Simulation summary

Formula  Symmetry  Case  Theory  Calculated energy gap [eV]
cubic La3AlO  Pm-3m  +3.38% shear strain between [110] and [001]  PBEsol+D3(BJ)  0.00